| Formula | Symmetry | Case | Method | Remark | Result | experimental value |
|---|---|---|---|---|---|---|
| Al2ScN3 | P3m1 | - | PBEsol | - | frequency of the lowest Γ-point optical mode (negative values denote imaginary frequencies) 79.19 cm-1; average ε_∞ 5.532; n_∞ (orientational average) 2.352; birefringence (n_e − n_o) -0.011 | - |
| Al2NP | No. 160 | +1.5% biaxial strain in (0001), no Poisson relaxation | CHGNet 0.3.0 (machine-learned potential) | doubtful: it relaxed to a cell whose proportions differ from the given one's by over 8% | frequency of the lowest Γ-point optical mode (negative values denote imaginary frequencies) 120.7 cm-1 | - |
| zinc-blende AlP | F-43m | -2% biaxial strain in the (110) plane | PBE | - | frequency of the lowest Γ-point optical mode (negative values denote imaginary frequencies) 436.7 cm-1 | - |
| Sc2AlN3 | I4/mmm | +3% uniaxial strain along [110], other dimensions held | SevenNet-0+D3(BJ) (machine-learned potential) | - | frequency of the lowest Γ-point optical mode (negative values denote imaginary frequencies) -201.2 cm-1 | - |
| BaYSiH | P-6m2 | - | PET-OMat-S (machine-learned potential) | - | frequency of the lowest Γ-point optical mode (negative values denote imaginary frequencies) 101.6 cm-1 | - |
| BiSbTe3 | - | ultrathin sheet | PBE | - | frequency of the lowest Γ-point optical mode (negative values denote imaginary frequencies) 37.78 cm-1 | - |
| GaIn3Se3S | No. 156 | +1.2% biaxial strain parallel to (0001) | PBE+D3(BJ) | - | frequency of the lowest Γ-point optical mode (negative values denote imaginary frequencies) 20.26 cm-1 | - |
| BN | No. 42 | ε = -3% along [001], all other strain components zero | rev-vdW-DF2 | - | frequency of the lowest Γ-point optical mode (negative values denote imaginary frequencies) 734.8 cm-1 | - |
| NbCrO4 | No. 65 | in the TiNbO4 lattice | PET-OMat-S (machine-learned potential) | - | frequency of the lowest Γ-point optical mode (negative values denote imaginary frequencies) -96.97 cm-1 | - |
| BAlAsSb | No. 25 | - | PET-MAD-S 1.6 (machine-learned potential) | - | frequency of the lowest Γ-point optical mode (negative values denote imaginary frequencies) 114.2 cm-1 | - |
| TiHf2ZrSi4 | Pmmm | - | PET-OMat-S (machine-learned potential) | - | frequency of the lowest Γ-point optical mode (negative values denote imaginary frequencies) -81.62 cm-1 | - |
| BiIn6Au2 | No. 164 | - | SevenNet-0 (machine-learned potential) | - | frequency of the lowest Γ-point optical mode (negative values denote imaginary frequencies) 10.58 cm-1 | - |
| ordered InP0.5As0.5 | No. 160 | - | PBE | - | frequency of the lowest Γ-point optical mode (negative values denote imaginary frequencies) 47.57 cm-1 | - |
| 1T-SnS2 | - | +0.8% biaxial strain parallel to (0001) | PBE+D3(BJ) | - | frequency of the lowest Γ-point optical mode (negative values denote imaginary frequencies) 196.8 cm-1; average ε_∞ 8.190 | unstrained SnS2 (P-3m1): electronic permittivity 7.6 (in the basal plane, infrared reflectivity) |
| ordered In0.25Ga0.75Se | No. 156 | +2.4% strain applied along the [11-20] axis | PBE+D3(BJ) | - | frequency of the lowest Γ-point optical mode (negative values denote imaginary frequencies) 19.88 cm-1 | - |
| Al2Ti | No. 139 | - | PBE | - | frequency of the lowest Γ-point optical mode (negative values denote imaginary frequencies) 202.6 cm-1 | - |
| WSSe | P-3m1 | -0.75% uniaxial strain along [11-20] | CHGNet 0.3.0+D3(BJ) (machine-learned potential) | - | frequency of the lowest Γ-point optical mode (negative values denote imaginary frequencies) 18.76 cm-1 | - |
| rutile ZnF2 | - | - | PET-OMat-S+D3(BJ) (machine-learned potential) | - | frequency of the lowest Γ-point optical mode (negative values denote imaginary frequencies) -34.52 cm-1 | - |
| InAgAsCl | No. 156 | - | r²SCAN | - | frequency of the lowest Γ-point optical mode (negative values denote imaginary frequencies) 24.65 cm-1 | - |
| K2PbGeO4 | C2 | - | PBEsol | - | frequency of the lowest Γ-point optical mode (negative values denote imaginary frequencies) 36.53 cm-1; average ε_∞ 3.824; n_∞ (orientational average) 1.956 | - |
| PtMo | No. 123 | - | PBE | - | frequency of the lowest Γ-point optical mode (negative values denote imaginary frequencies) 129.2 cm-1 | - |
| Ti3CN2 | P-3m1 | - | CHGNet 0.3.0 (machine-learned potential) | - | frequency of the lowest Γ-point optical mode (negative values denote imaginary frequencies) 119.3 cm-1 | - |
| PbSb2O6-type SrSb2O6 | P-31m | - | PBE | - | frequency of the lowest Γ-point optical mode (negative values denote imaginary frequencies) 117.4 cm-1; average ε_∞ 3.459; n_∞ (orientational average) 1.860 | - |
| GaIn2As2Sb | No. 44 | - | r²SCAN | - | frequency of the lowest Γ-point optical mode (negative values denote imaginary frequencies) 55.69 cm-1 | - |